Computed values

Compound & Symmetry & Method & Remark & Energy relative to the composition-weighted average of GaSb and GaAs in their F-43m forms [meV atom⁻¹] \\
\hline
CuAu-ordered GaSb$_{0.5}$As$_{0.5}$ & #115 & r²SCAN & doubtful: it includes the strain energy of another functional's geometry & 34.13 \\